Computed values

| Compound | System | Functional | Remark | Share of the carriers on layer 3 from the bottom with 1×10¹³ electrons per cm² | Share of the carriers on layer 4 from the bottom with 1×10¹³ electrons per cm² | Share of the carriers on layer 1 from the bottom with 3×10¹³ electrons per cm² | Share of the carriers on layer 2 from the bottom with 3×10¹³ electrons per cm² | Share of the carriers on layer 3 from the bottom with 3×10¹³ electrons per cm² | Share of the carriers on layer 4 from the bottom with 3×10¹³ electrons per cm² |
|---|---|---|---|---|---|---|---|---|---|
| 4-layer stack of H-MoTe2 in AbA BcB AbA BcB stacking | notation starts at the bottom, capitals mark anions, charge added by symmetric dual gating, carriers thermalized at 300 K, structure kept fixed | LDA | not checked against measurements | 0.38 | 0.15 | 0.23 | 0.26 | 0.34 | 0.17 |
| AbA-BcB-CaC-AbA stacked 4-layer WSe2 | notation starts at the bottom, capitals mark anions, charge added by symmetric dual gating, carriers thermalized at 300 K, structure kept fixed | rev-vdW-DF2 | not checked against measurements | 0.25 | 0.09 | 0.30 | 0.31 | 0.24 | 0.15 |